Within transition-state theory on RPBE with r2SCAN+rVV10's prefactor, isolated Ru_ad on Cu(110) (biaxial tension, ε = 1.5%) (remark: not checked against measurements; the adatom is metastable, as it's lower once it enters or rearranges the surface; the prefactor is assumed, and may be tenfold off) is found to have an exchange rate per path with a surface atom at 25 °C of 6.6e+06 s⁻¹, an exchange rate per path with a surface atom at 100 °C of 8.7e+07 s⁻¹, an exchange rate per path with a surface atom at 250 °C of 1.7e+09 s⁻¹ and an exchange rate per path with a surface atom at 400 °C of 8.4e+09 s⁻¹.
a single Mo adatom on one layer of pseudomorphic Pd on Mo(110) was studied in transition-state theory on RPBE with r2SCAN+rVV10's prefactor (remark: not checked against measurements; functionals disagree on its spin; the added element's arrangement is assumed; the prefactor is assumed, and may be tenfold off), where its exchange rate per path with a surface atom at 25 °C equals 100 s⁻¹, its exchange rate per path with a surface atom at 100 °C equals 13000 s⁻¹, its exchange rate per path with a surface atom at 250 °C equals 3e+06 s⁻¹ and its exchange rate per path with a surface atom at 400 °C equals 6.3e+07 s⁻¹.
an isolated W adatom on W(110) with in-surface Ni at a concentration of 1/4 ML was studied in transition-state theory on RPBE with r2SCAN+rVV10's prefactor (remark: not checked against measurements; the added element's arrangement is assumed; the prefactor is assumed, and may be tenfold off), where its exchange rate per path with a surface atom at 25 °C equals 2.1e-11 s⁻¹, its exchange rate per path with a surface atom at 100 °C equals 9.3e-07 s⁻¹, its exchange rate per path with a surface atom at 250 °C equals 0.18 s⁻¹ and its exchange rate per path with a surface atom at 400 °C equals 160 s⁻¹.
a single Co adatom on Ta(110) with Sn in a quarter of its top layer was studied in transition-state theory on PBEsol with r2SCAN+rVV10's prefactor (remark: not checked against measurements; functionals disagree on its spin; the added element's arrangement is assumed; the prefactor is assumed, and may be tenfold off), where its exchange rate per path with a surface atom at 25 °C equals 190 s⁻¹, its exchange rate per path with a surface atom at 100 °C equals 22000 s⁻¹, its exchange rate per path with a surface atom at 250 °C equals 4.7e+06 s⁻¹ and its exchange rate per path with a surface atom at 400 °C equals 9.2e+07 s⁻¹.